DFT results

Within r²SCAN, Co at the Σ3 (111)[1-10] symmetric tilt grain boundary (coherent twin) in fcc Rh (substituting for Rh, 3.2 solute atoms per nm²) is found to have a shortest Co-Rh contact of 2.65 Å, a q_Bader(Co solute) of 0.47 e, a segregation-induced normal expansion of the grain boundary, relative to the undecorated boundary of -0.04 Å and a magnetic moment of the Co impurity of 2.19 μB.